Calculated properties

## (010)-oriented monoclinic BaClN₃ surface (space group P2₁/m), 8.9 Å thick
PBEsol+D3 results
IP: 5.7 eV

## orthorhombic ordered Mg₀.₇₅Cd₀.₂₅O (space group Pmn2₁)
BEEF-vdW results
calculated largest energy gap near the Fermi level: 2.419 eV
calculated gap between the highest occupied and lowest unoccupied levels: 2.419 eV